Computed values

We ran PBEsol on NaCl-type calcium selenide (+2.25% axial strain along [001] at fixed cross-section) (remark: doubtful) and found that its mean electron effective mass is 0.38 m_e.
When C2 Hf1 Si1 (space group P3m1) ((0001)-plane biaxial strain: +0.8%) is calculated with TASK, the mean electron effective mass is 0.31 m_e.
We ran PBE+SOC on antifluorite lithium selenide and found that its mean electron effective mass is 0.45 m_e.
We ran PBE on zinc-blende aluminum arsenide (space group F-43m) ((111)-plane biaxial strain: +0.8%) and found that its mean electron effective mass is 0.33 m_e. When unstrained AlAs (F-43m) is measured, the electron mass is 0.35 m_e (density-of-states, approximate).
When wurtzite CdS (space group P63mc) (at 6 GPa) is calculated with PBE, the mean electron effective mass is 0.14 m_e. Experimentally, CdS (P63mc) at ambient pressure has an electron mass of 0.2 m_e (0 K).
When potassium lithium telluride (KLiTe) (space group P4/nmm) (P = 2 GPa) is calculated with PBEsol, the mean electron effective mass is 0.24 m_e.
When beta-SrCN2 (space group R-3m) (+0.8% biaxial strain in the (0001) plane) is calculated with PBEsol, the mean electron effective mass is 0.58 m_e.
When cubic boron arsenide ((001)-plane biaxial strain: -2.4%) is calculated with r²SCAN, the mean electron effective mass is 0.28 m_e.
When zinc-blende ZnS (space group F-43m) (at 7.5 GPa) is calculated with revPBE+D3(BJ), the mean electron effective mass is 0.20 m_e. When ZnS (zincblende, F-43m) at ambient pressure is measured, the electron mass is 0.3 m_e (298 K).
We ran r²SCAN+D4 on Al1 As1 In1 P1 (space group Pmm2) ((001)-plane biaxial strain: -0.5%) and found that its mean electron effective mass is 0.30 m_e.
We ran r²SCAN+rVV10 on zinc-blende gallium(III) arsenide (P = 6 GPa) (remark: doubtful) and found that its mean electron effective mass is 0.30 m_e. Experimentally, GaAs (F-43m) at ambient pressure has an electron mass of 0.067 m_e (bulk).
We ran GLLB-SC on zinc-blende InP (space group F-43m) (-0.75% biaxial strain in the (001) plane) and found that its mean electron effective mass is 0.08 m_e. Experimentally, unstrained InP (F-43m) has an electron mass of 0.075 m_e (300 K).
We ran r²SCAN on rock-salt ZnO (space group Fm-3m) (at 6 GPa) and found that its mean electron effective mass is 0.22 m_e. Experimentally, ZnO (P63mc) at ambient pressure has an electron mass of 0.28 m_e (density-of-states).
When rutile MgF2 (space group P42/mnm) (+2% uniaxial strain along [001]) is calculated with PBEsol+D3, the mean electron effective mass is 0.52 m_e.
When zinc-blende AlP (space group F-43m) (at 1.5 GPa) is calculated with PBEsol, the mean electron effective mass is 0.31 m_e.
We ran PBE on Al1 B1 Ga1 P3 (space group P3m1) (remark: doubtful) and found that its mean electron effective mass is 0.24 m_e.
When vacancy-ordered double perovskite cesium tin(IV) chloride (space group Fm-3m) is calculated with PBEsol, the mean electron effective mass is 0.55 m_e.
When antifluorite disodium oxide is calculated with PBE+D3, the mean electron effective mass is 0.33 m_e.
We ran PBE on marcasite-type osmium diantimonide and found that its mean electron effective mass is 0.72 m_e.
We ran LDA on scandium gallium nitride (Sc2GaN3) (space group I4/mmm) (remark: doubtful: the gap is so narrow that the bands may be inverted) and found that its mean electron effective mass is 0.22 m_e.
We ran optB88-vdW on BN (space group P-6m2) (remark: doubtful: the k-points may have missed a band edge, or a crossing of bands) and found that its mean electron effective mass is 0.81 m_e.
We ran MS2 on MgCdSe2 (space group P3m1) (on the lattice of MgZnSe2) and found that its mean electron effective mass is 0.17 m_e.
When barium magnesium bismuth arsenide (Ba2Mg4BiAs3) (space group Cm) is calculated with PBEsol (remark: doubtful), the mean electron effective mass is 0.34 m_e.
We ran PBE+D3(BJ) on Al1 As2 B1 (space group P-4m2) ((001)-plane biaxial strain: -1%) (remark: doubtful) and found that its mean electron effective mass is 0.45 m_e.
When rhombohedral sodium azide is calculated with LDA, the mean electron effective mass is 1.41 m_e.
When Ba3SrN2Br2 (space group Pm) is calculated with GLLB-SC (remark: doubtful), the mean electron effective mass is 0.63 m_e.
When H1 I3 Li4 (space group Pm-3m) is calculated with PBEsol, the mean electron effective mass is 0.50 m_e.
When Mg2ZnO3 (space group I4/mmm) is calculated with MS2, the mean electron effective mass is 0.29 m_e.
We ran PBEsol on potassium magnesium phosphide (KMgP) (space group P4/nmm) and found that its mean electron effective mass is 0.20 m_e.
We ran PBE on rhombohedral BTO (+3% axial strain along [0001] at fixed cross-section) and found that its mean electron effective mass is 1.29 m_e. When unstrained BaTiO3 (P4mm) is measured, the electron mass is 6.5 m_e.
We ran LDA on indium scandium nitride (In2ScN3) (space group P-3m1) and found that its mean electron effective mass is 0.17 m_e.
When KAs4O6Br (space group P6/mmm) (on the lattice of KAs4O6Cl) is calculated with PBEsol, the mean electron effective mass is 0.39 m_e.